First-principles data

orthorhombic SnSi$_{5}$ [Imm2, No. 44], (010)-oriented surface, H-terminated 17.8 Å slab | PBEsol | ionization potential (IP) 4.26 eV